Calculated properties

Calculations on half-Heusler LuNiSb(110) (F-43m, #216) (treated as non-magnetic) with r2SCAN+rVV10 yield an E_vac − EF of 3.78 eV.
With r2SCAN+rVV10, we obtain for LiCe2Os(100) (Fm-3m, #225) an E_vac − EF of 2.57 eV.
Calculations on LiBa2Si3(20-21) (P6/mmm, #191) with PBE yield an E_vac − EF of 2.95 eV.
Calculations on Na2LaPt2(0001) (P-3m1, #164) with r2SCAN+rVV10 yield an E_vac − EF of 2.42 eV.
Calculations on L12 Pd3Pb(111) with r²SCAN yield an E_vac − EF of 4.53 eV.
Calculations on MgPdBi(110) (F-43m, #216) with r2SCAN+rVV10 yield an E_vac − EF of 4.42 eV.
With r²SCAN, we obtain for the (101) surface of CsIr2Si2 (Fddd) an E_vac − EF of 2.91 eV.
Calculations on PdCuH(101) (P4/mmm, #123) with r2SCAN+rVV10 yield an E_vac − EF of 5.19 eV.